transition-state theory on r2SCAN+rVV10 gives MoOCl4 adsorbed on a full inhibitor layer of ethanol (bound by EtOH + OH* → C2H5O* + H2O; 3.4 per nm²) on amorphous SiO2 with 4.1 OH per nm² (1.45 nm² cell, gas at 10 Pa) (remark: not checked against measurements; one patch of a glass that a learned potential made; the slab has a lower form; with estimated vibrations) a log10 of the equilibrium fractional coverage by the intact molecule, ignoring reactions (400 °C) of -8.7.